Simulation summary

Crystal	Symmetry	System	Method	Remark	Result
an In dangling bond (backed by two P and one O) near the interface of Al2O3 on In-terminated InP(001)	-	0.3 Å into the InP from interface 2, the lower cation-terminated (001) face of InP against Al2O3	TASK	one site in one model; shallow levels aren't counted; the defect moves or rebonds away from this site	stable charge state q at E_F = E_V (InP) 1 e; equilibrium charge state with E_F at the conduction band edge of InP -1 e
pristine Ru(0001) compared to a-SiO₂ with a surface OH density of 4.1 per nm²	-	initial uptake of tricarbonyl(trimethylenemethane)ruthenium after the inhibitor 2,2,6,6-tetramethyl-3,5-heptanedione (enol) (100 Pa; a layer with a one-molecule gap in each cell wherever it stays), precursor supplied at 10 Pa	transition-state theory on rev-vdW-DF2//r2SCAN+rVV10 (no better than guessing on published processes)	this method missed its lab check on sticking probabilities; first steps on ideal surfaces, not a film's selectivity; one patch of a glass that a learned potential made; the limits are for a further step that takes 1 s or no time; the reference surface relaxed to a lower form; the slab has a lower form; this approach missed its lab check on selectivity; uptake on Ru(0001) is rough; uptake on SiO2 may be too low	lower bound on log10 of the ratio of uptake rates, Ru(0001) to SiO₂, at 250 °C 7.9; lower bound on log10 of the ratio of uptake rates, Ru(0001) to SiO₂, at 350 °C 7.5; orders of magnitude by which uptake on Ru(0001) is faster than on SiO₂ at 250 °C, upper limit 10.3; orders of magnitude by which uptake on Ru(0001) is faster than on SiO₂ at 350 °C, upper limit 11.6
alpha-quartz silicon dioxide	-	carbon at the silicon position, spin magnetic moments of 1 and 0 μB in charge states +1 and 0, respectively	HISS	one vibration describes it poorly; such values missed their lab check	energy of the effective phonon mode at charge +1, 1D configuration coordinate for the +1/0 transition 29 meV; electron–phonon coupling strength (Huang–Rhys factor) in charge state 0, from the geometry of charge state +1 41; energy of the effective phonon mode at charge 0, 1D configuration coordinate for the +1/0 transition 72 meV; emission FWHM at 0 K for electron capture in charge state +1 0.55 eV
C₃H₄N₂ in an aqueous medium	-	singlet, protonated at ring N; ligand, in any protonation state: imidazole	B3LYP-D4/C-PCM with 12 explicit outer waters	-	average number of solute–outer water hydrogen bonds with the solute as donor 1; average number of HBs accepted from the outer solvating waters 1.7
the gas-phase dissociative electron attachment e⁻ + TiI2 → TiI + I⁻	-	-	ωB97M-V//ωB97X-D3(BJ)	not checked against measurements	thermochemical threshold E_th(0 K) 0.59 eV
rutile TiO2 with 2 La for Ti and 1 O vacancy in 8 formula units	-	lowest arrangement found, (110) film at -2% biaxial strain, space group P1	r2SCAN+rVV10	not checked against measurements; the rutile cell is probably only metastable; the rutile cell is partly reconstructed; for one orientation of the dopants	oxygen character of the valence-band-edge states 0.97; fractional contribution of titanium to the conduction band edge 0.89; fractional contribution of oxygen to the conduction band edge 0.10
gas-phase reaction Al(N(CH3)2)2(MeCp) → AlH(N(CH3)2)(MeCp) + CH3NCH2	-	-	transition-state theory on PBE0-D3(BJ) with Lindemann falloff	the same calculation in ωB97M-V missed its lab check on main-group rates	log₁₀ of the unimolecular rate constant k_uni (s⁻¹) at 300 °C in 100 Pa of N₂ -2.8
WOCl₂ + O channel of gas-phase WO₂Cl₂ dissociation	-	-	B2GP-PLYP-D3(BJ)//ωB97X-D3(BJ)	not checked against measurements; a ground state's spin is unsure	D_0 7.32 eV
a-InGaZnO₄ at a low density of 4.75 g/cm³	-	O atom (of those within 4 Å) whose 1s level changes most at interstitial H (charge -1)	LAK ΔSCF on r2SCAN geometries	not checked against measurements; a learned potential made the glass; without the cell's charged background, about 0.2 eV higher per unit of positive charge; some sites aren't minima in HSE06; some sites include a lasting rearrangement of the glass; most sites probably have a lower form	site-averaged O 1s CLS (32 sites, site BE minus mean O BE in the defect-free film) -0.44 eV; O 1s core-level binding energy shift relative to the O average in the defect-free film (minimum over 32 sites) -1.30 eV; XPS binding-energy shift of O 1s from the oxygen average in the defect-free film (highest value among 32 sites) 0.69 eV; relative O 1s binding energy (O mean in the defect-free film set to zero), mean across the 3 sites with 2 Ga + 1 Zn coordination 0.06 eV; relative O 1s binding energy (O mean in the defect-free film set to zero), mean across the 3 sites with 2 In + 1 Ga coordination -0.52 eV; relative O 1s binding energy (O mean in the defect-free film set to zero), mean across the 3 sites with 2 In + 2 Ga coordination 0.18 eV
F-43m InAs containing 2.8×10²⁰ cm⁻³ of Se_As defects (1.56% of As sites)	-	periodically repeated neutral impurity, at the pure host's r2SCAN+rVV10 lattice constants, SOC not included	TASK on r2SCAN geometries	the same calculation in HSE06 missed its lab check	calculated E_g(charged) − E_g(neutral) for the undoped host with as many extra electrons in jellium -0.011 eV
amorphous In-Ga-Zn oxide (In:Ga:Zn = 3:1:1)	-	O atom (bonded to 2 In and 2 Zn; 3.72 Å from the defect) at an O vacancy holding two H (charge +2; as one H on metal and a hydroxyl; the missing O was bonded to 2 In and 2 Zn; nearest metals In at 2.0 Å, Zn at 2.2 Å, In at 2.4 Å, Zn at 2.7 Å and Zn at 3.1 Å)	HSE06 on r2SCAN geometries	such values missed their lab check; a learned potential made the glass; the sign means little, as η is near 1	C_Q(¹⁷O) 2.80 MHz
B2 YCd	Pm3̄m	relaxed using the r2SCAN functional	PBEsol + Boltzmann transport with a constant mean free path	the same calculation in r2SCAN missed its lab check	apparent carrier concentration from the magnitude of the mean Hall coefficient at 295 K 3.82 ×10²² cm⁻³; Hall mobility per nm of mean free path at 295 K 1.30 cm²/(V s)